With PET-MAD-S 1.6 (machine-learned potential), we obtain for triclinic GaInZnSe2STe (space group P1) a heat of formation of -0.72 eV per atom. Calculations on orthorhombic Pb2SrF6 (space group Immm) with SevenNet-0 (machine-learned potential) yield a B0 of 61 GPa. Calculations on Cd4Zn3S6Se (space group R3m) (at 4 GPa) with Stillinger-Weber (force field) (remark: without LO-TO splitting) yield a highest optical phonon frequency at Γ of 479 cm^-1. With DFT (r2SCAN), we obtain for orthorhombic Al2BaSe2Te2 (space group Cccm) (uniaxial strain ε = -1% along [100]) a longest Ba–neighbour distance in the first coordination sphere of 3.573 Å and an average transverse strain of 0.278 %. With HSE12, we obtain for cubic Cd3MgO4 (space group P-43m) (uniaxial strain ε = -0.75% along [110]) a frequency of the lowest Γ-point optical mode (negative values denote imaginary frequencies) of 87.84 cm^-1. Calculations on tetragonal WHf2B2 (space group P4/mbm) with DFT (PBEsol) (remark: without LO-TO splitting) yield a highest optical phonon frequency at Γ of 606 cm^-1. Calculations on AuCoO2 (space group R-3m) with HLE17 yield a computed bandgap of 0.76 eV. Calculations on rhombohedral Sn3ZrTe8 (space group R-3m) with r²SCAN+rVV10 yield a density of states N(E) averaged over approximately EF ± 0.4 eV of 0.531 states/eV per atom. Calculations on cubic Fe4MnEr (space group F-43m) with DFT (PBEsol) yield a D_calc of 9.386 g/cc, an average nearest-neighbor distance of 2.533 Å, an a-axis lattice constant of 6.806 Å and a mean Fe-site bond distance (CN = 6) of 2.406 Å. With r²SCAN+D3(BJ), we obtain for tetragonal Ta2TiSb (space group P42/mmc) a heat of formation of -0.26 eV per atom. With GFN1-xTB (tight binding), we obtain for tetragonal Ga4P2AsSb (space group I-42m) a frequency of the lowest Γ-point optical mode (negative values denote imaginary frequencies) of 62.66 cm^-1. Calculations on monoclinic GeSi3C3Sn (space group Cm) with DFT (PBEsol) yield a Debye temperature from elastic constants of 651.5 K.